| Crystal | Space group | Case | Method | Remark | Magnetization M [μB/atom] |
|---|---|---|---|---|---|
| CuNi | C2/m | (100) surface, 9.9-Å-thick slab | DFT (PBEsol) | - | 0.19 |
| EuIn2Bi2 | P-3m1 | (10-10) surface, 13.9 Å film | DFT (PBEsol) | - | 1.41 |
| Ni | Fm-3m | (111) surface, 10.0 Å film | DFT (PBE) | - | 0.66 |
| bcc elemental iron | - | (111) surface, 8.2-Å-thick slab | DFT-LDA | - | 2.46 |
| NiCo₄Fe₅ | P4/mmm | (110) surface, 4.0-Å-thick slab | DFT (r2SCAN) | doubtful | 2.29 |
| NiFe₃AsP | Pmn2₁ | - | WC | - | 0.65 |
| TiV3O8 | C2/m | - | hybrid DFT (HSE06) | - | 0.25 |
| FeNiB | Fmmm | (110) surface, 3.6 Å film | DFT (r2SCAN) | - | 0.90 |
| RhMn | - | (110)-oriented slab, ≈8-Å-thick layer | revPBE | - | 2.01 |
| GdRbS₂ | R-3m | (11-20) surface, 4.1-Å-thick slab | DFT (PBEsol) | - | 1.75 |
| CoPdNi | P3m1 | - | DFT (r2SCAN) | - | 1.01 |
| CoAgAl2 | P4/mmm | (110) surface, 4.0 Å film | DFT (PBEsol) | - | 0.13 |